Calculated properties

Formula  System  Theory  Remark  Shift of the electron barrier (positive if the effective work function rises) [eV]
N on O's site in a stack of amorphous HfO2 between TaN(001) electrodes with 4.8 more O per nm²  2.1 Å from the electrode's outer plane at interface 1, at a site bonded to 2 Hf + 1 Ta, 8.0×10¹³ per cm²  r2SCAN meta-GGA  one site in one model; includes a wider rearrangement of the stack; only its sign was checked against measurements  0.05